Computed values

formula  case  theory  remark  ¹¹⁵In C_Q [MHz]  quadrupolar asymmetry parameter ηQ
low-density non-crystalline InGaZnO4 (mass density 5.24 g/cm³)  In atom (bonded to 6 O; 2.69 Å from the defect) at an O vacancy (charge +2; the missing O was bonded to 1 In and 2 Ga; nearest metals Ga at 1.9 Å, Ga at 2.2 Å, In at 2.7 Å, Ga at 3.2 Å and Zn at 3.5 Å)  r2SCAN meta-GGA  such values missed their lab check, which had only other elements; a learned potential made the glass  314  0.53